Compound  Symmetry  Theory  Result
Li-Y-In compound Li2YIn  Fm-3m  r2SCAN  total magnetic moment per atom 0.00 Bohr magnetons per atom
SrCu2O2 (strontium copper oxide)  I41/amd  r2SCAN  me* 0.46 m0
Bi2ClF5  Cm  vdW-DF-cx  mean atomic volume 15.8 A^3/atom
Sr-Cd compound SrCd4  I4/mmm  r2SCAN  total magnetic moment per atom 0.00 Bohr magnetons per atom